DFT results

Q: What does RPBE ΔSCF on r2SCAN+rVV10 geometries give for a surface Ta atom (bonded to 5 N, and to F of the adsorbate; 0.5 Å below the adsorbate-free surface's top heavy atom; one of 2 alike) beside reacted XeF2 (split into Xe (on Ta) and 2 × F (on Ta)) on bare cubic TaN(100), distorted (coverage 0.65 per nm²) (remark: its lab check passed, but had no case like this; the thin slab distorts; the surface is metastable, as it has a lower form; the slab is probably too thin, so it may be 0.4 eV off; its calibration, in a metal, may not carry over; other products may be lower)?
A: The binding energy Eb of the tantalum 4f7/2 level with respect to the Fermi energy after calibration to one experimental line is 24.14 eV.